DFT-r2SCAN gives Ca2AuGa3 (space group Cm) (-0.8% uniaxial strain along [001]) a lattice constant a of 10.57 Å, a lattice constant b of 4.452 Å, a lattice constant c of 7.203 Å, a density of 6.402 g/cm³, a mean distance to the nearest neighbour of 2.771 Å and a shortest distance from Ga to its first shell of neighbours of 2.609 Å.
DFT-HSE06 predicts that intermetallic HfZn7 (space group Fm-3m) has a formation energy of 0.0 eV per atom.